Calculated properties

Calculations on Mg3(PO4)2·8H2O [C2/c] with r²SCAN+rVV10 yield an energy of exfoliation of 37.0 meV/Å², an E_exf of 45 meV/atom, an exfoliation energy without layer relaxation of 58.5 meV/Å² and an exfoliation energy from a more stable stacking of 37.8 meV/Å².